First-principles data

At the B3LYP level, Al₂CO [I4̄2d] (remark: doubtful: it includes the strain energy of another functional's geometry) shows an energy relative to the P-4m2 structure of -0.26 meV/atom. According to RPA@r2SCAN, ordered Mg₀.₅Zn₀.₅Se [P3m1] has an energy relative to the P-4m2 structure of 1.52 meV/atom. According to RPA@r2SCAN, CuPt-ordered InGaP2 [R3m] has an energy relative to the P-4m2 structure of 12.04 meV/atom.